First-principles data

gas-phase dissociative ionization e⁻ + SiCl4(NHMe2) → SiCl3(NHMe2) + Cl⁺ + 2 e⁻ | ωB97M-V//ωB97X-D3(BJ) (remark: not checked against measurements) | thermochemical threshold energy at 0 K 17.23 eV
Cl at the Mo(110)/β-Si3N4(0001) coincidence interface, solute on an Mo site, 0.5 Å from the interface, 1.05 nm²/solute, 15:2 matched surface cells, rotated 19.5°, Si3N4 strained by 3.6%/1.5% | r2SCAN (remark: not checked against measurements; an idealized interface, with no sites tried inside the Si3N4) | segregation energy from a substitutional site in bulk Mo (negative if bound) -2.30 eV
transfer of one hydrogen atom from SiH2Cl2* to the surface, leaving SiHCl2*, on Ni/Si-terminated NiSi(111) with Si preadsorbed at an areal density of 2.6 nm⁻², 1.16 nm² surface supercell | rev-vdW-DF2 (remark: this method missed its lab check on clean surfaces' barriers) | activation barrier from the adsorbed reactant 0.30 eV | reverse activation barrier from the separately adsorbed products 0.99 eV | energy of the transition state relative to the gas-phase reactant -0.10 eV
reaction Ru(CH3)Cp(CO)2* → Ru(CH2)Cp(CO)2* + H* on Ru(0001) | rev-vdW-DF2 (remark: this method puts whole depositions too far uphill) | reaction energy (each species adsorbed separately) -0.72 eV
SiMe3Cl adsorbed on bare Si(100), with buckled dimers (p(2×2)), not dissociated, surface concentration 0.85E14 cm-2 | r2SCAN+rVV10 (remark: at best metastable, as a reacted form is lower in r2SCAN+rVV10) | shortest bond from adsorbate Cl to surface Si 2.44 Å | largest change in Si-Cl bond length on adsorption 0.084 Å | largest change in Si-C bond length on adsorption -0.012 Å
Rh (Fm-3m), free-standing 0.66 nm thick (111) film, 3 atomic layers, with 8 O atoms/nm² adsorbed in an ordered layer on the top face | RPBE on rescaled r2SCAN geometries (remark: this method missed its lab check on elements' work functions) | work function (mean of the top and bottom faces) 5.44 eV
Sr(NO3)(H2O)8⁺ (aq), capped square antiprismatic, singlet, ligand bound by 1 O; ligand, in any protonation state: nitrate | B3LYP-D4/C-PCM with no outer waters | bond length from Sr to the ligand's O 2.745 Å | shortest bond length from Sr to water 2.636 Å | longest bond length from Sr to water 2.692 Å
α-GaN, molybdenum incorporated on the gallium sublattice (Mo_Ga), q = +3 | r2SCAN + T-matrix (remark: not checked against measurements; the defect's scattering is probably a little low; a weak resonance can come from the cell's size) | resonant phonon-scattering frequency 7.7 THz
breaking of the Si-O bond in a cluster model of SiO2, Si(OSiH3)3-OH, on reaction with H3PO4 in the aqueous phase, 3 extra explicit H2O, [etchant] = 1 M, associative alternative to the lowest pathway found | ωB97M-V/C-PCM//B3LYP-D4 (remark: this method missed its lab check) | Gibbs energy barrier at 25 °C (largest rise from the reactants or any minimum reached first) 76.1 kJ/mol
amorphous SiO2 with 4.1 F per nm², etch step (*O)SiF3 + HF(g) + NH3(g) → *OH + NH3(g) + SiF4(g) (HF breaking the last Si-O back bond, with NH3 as the proton's relay; once the site has reacted with 1 HF), at the Si that starts bonded to F at 1.56, F at 1.57, F at 1.57 and O at 1.61 Å, whose 1.61 Å bond breaks, 1.45 nm² cell | HSE06-D3(BJ)//r2SCAN+rVV10 (remark: one edge is a state of the slab's back; one patch of a glass that a learned potential made; one site of one small amorphous model; the saddle covers only a later part of the step; the surface is metastable, as it has a lower form) | theoretical gap of the thin slab with its surface states (at the transition state) 7.34 eV
a-In-Ga-O (cation ratio In:Ga = 1:5), Ga atom (bonded to 6 O; 2.95 Å from the defect) at an O vacancy holding two H (charge +2; as one H on metal and a hydroxyl; the missing O was bonded to 3 Ga; nearest metals Ga at 2.0 Å, Ga at 2.2 Å, Ga at 2.6 Å, Ga at 3.2 Å and Ga at 3.4 Å) | LAK on r2SCAN geometries (remark: such values missed their lab check; a learned potential made the glass) | quadrupole coupling C_Q of ⁷¹Ga -6.9 MHz
underdense amorphous InGaZnO4 of density 5.53 g/cm³, Zn atom (bonded to 4 O; 2.50 Å from the defect) at interstitial H (charge +1; as a hydroxyl; nearest metals Ga at 2.3 Å, Ga at 2.3 Å, Zn at 2.5 Å, In at 2.9 Å and In at 3.0 Å) | HSE06 on r2SCAN geometries (remark: such values missed their lab check; a learned potential made the glass; includes a lasting rearrangement of the glass) | quadrupole coupling C_Q of ⁶⁷Zn 15.2 MHz
3R-ZrCl2 | rev-vdW-DF2 (remark: on a k-mesh that can miss the band edges) | theoretical band gap 0.87 eV
SrIrIn2 (Cmcm), r2SCAN-relaxed structure, a < c < b | HSE06 | ballistic conductance per area (across the (111) plane) 0.489 ×10¹⁵ S/m²
wurtzite AlN(0001) thin-film capacitor with its top and bottom Au(111) electrodes shorted together, 8 cation layers thick, fcc Au strained to match the film, abrupt interfaces, single domain | r2SCAN+rVV10 (remark: not checked against measurements; the electrode is strained by up to 6.6%) | out-of-plane zero-field polarization of the structure in the film's middle (counted from the layered hexagonal structure) 132.0 μC/cm² | electric displacement field in the film's middle 129.3 μC/cm² | out-of-plane strain in the film's middle (relative to the bulk at the same in-plane lattice) -0.3 %
amorphous form of In2O3, In atom (bonded to 6 O; 3.72 Å from the defect) at an O vacancy holding one H (charge +1; as H on metal; the missing O was bonded to 3 In; nearest metals In at 2.0 Å, In at 2.2 Å, In at 2.5 Å, In at 3.2 Å and In at 3.7 Å) | r2SCAN (remark: not checked against measurements; a learned potential made the glass; without the cell's charged background, about 0.2 eV higher per unit of positive charge; with the core hole its sign may differ) | initial-state In 1s binding-energy shift (relative to its element's mean in the defect-free film) -0.03 eV | initial-state In 1s binding-energy shift (relative to the same atom without the defect) 0.09 eV
splitting of adsorbed SiCl3 into adsorbed SiCl2 and one chlorine adatom on the silicon-terminated (10-11) plane of hexagonal MoSi2 | harmonic transition-state theory on r2SCAN+rVV10//rev-vdW-DF2 (remark: the same calculation in rev-vdW-DF2 missed its lab check on barriers; the saddle is mainly another motion than the bond's breaking) | log10 of the forward rate constant in s⁻¹ (200 °C) 9.0 | log10 of the forward rate constant in s⁻¹ (300 °C) 9.6 | log10 of the forward rate constant in s⁻¹ (400 °C) 10.0 | log10 of the backward rate constant in s⁻¹ (300 °C, per site at unit coverages) 1.4
amorphous mixed oxide of indium, gallium and zinc in the atomic proportions 5:1:6, In atom (with a share of the trapped electrons; neighbours O at 2.10, 2.23, 2.31 and 2.47 Å; nearest metal Zn at 2.65 Å; 2.6 Å from the defect) at interstitial H (charge -1; as a hydroxyl; nearest metals Zn at 2.5 Å, In at 2.6 Å, In at 2.6 Å, Ga at 2.7 Å and Zn at 2.9 Å) | r2SCAN (remark: such values missed their lab check, which had only other elements; a learned potential made the glass; it may ionize in a larger cell; metals trap two of the electrons, and in HSE06 such forms are almost never as stable as charge +1) | quadrupole coupling C_Q of ¹¹⁵In -376 MHz | field-gradient asymmetry η 0.31
reactant complex of the gas-phase ligand exchange Ni(tmeda)Cl2 + BH3 → NiH(tmeda)Cl + BH2Cl, triplet; tmeda: tetramethylethylenediamine | ωB97X-D3(BJ) | entropy at 298 K and 1 bar relative to the separated reactants -141.8 J/(mol K) | total Hirshfeld charge on the first reactant's atoms 0.37 e | net spin population on the first reactant's atoms 2.00
undercoordinated Si atom (two bonds to Si, one to O, one dangling) near the boundary between the Si(001) substrate and its HfO2-on-nitrided-SiO2 dielectric, 0.4 Å into the Si from interface 1, the upper (001) face of Si against SiO2, total charge 0, reaction: Si• + H2 → Si-H + H | r2SCAN + harmonic transition-state theory (remark: one path at one site in one model; the released atom ends up bonded, not free; only H's modes are counted; no tunnelling; the same calculation in HSE06 missed its lab check) | kinetic isotope effect on the forward rate, hydrogen over deuterium (at 125 °C) 4.7 | kinetic isotope effect on the forward rate, hydrogen over deuterium (at 400 °C) 2.8
C dangling bond back-bonded to three Si atoms near the Al2O3/4H-SiC(0001) interface, 0.9 Å into the 4H-SiC from interface 2, the C face, (000-1), of 4H-SiC against Al2O3, total charge 0, reaction: C• + H2 → C-H + H | HISS + transition-state theory with a kT/h prefactor (remark: one path at one site in one model; the released atom ends up bonded, not free; the products have a lower arrangement; the same calculation in HSE06 missed its lab check) | log10 of the zero-point-corrected reverse rate per second (at 125 °C) 9.6 | log10 of the zero-point-corrected reverse rate per second (at 400 °C) 11.2
gas-phase dissociative ionization e⁻ + GaMe2(SMe) → GaMe(SMe)⁺ + CH3 + 2 e⁻ | CCSD(T)//ωB97X-D3(BJ) (remark: not checked against measurements) | thermochemical threshold energy at 0 K 9.64 eV
alpha-Ta5Si3 (I4/mcm) | optB88-vdW//rev-vdW-DF2 (remark: not checked against measurements) | harmonic free energy of formation at 200 °C -0.491 eV/atom | harmonic free energy of formation at 300 °C -0.486 eV/atom | harmonic free energy of formation at 400 °C -0.481 eV/atom
Σ17 (410)[001] symmetric tilt grain boundary in fluorite NiSi2 | LAK + Landauer transport (remark: the same calculation in r2SCAN missed its lab check on pure metals' clean boundaries; a lower structure may exist) | specific resistance 3.82 fΩ m² | mean electron reflection probability 65.7 % | Landauer conductance per area 0.1723 ×10¹⁵ S/m²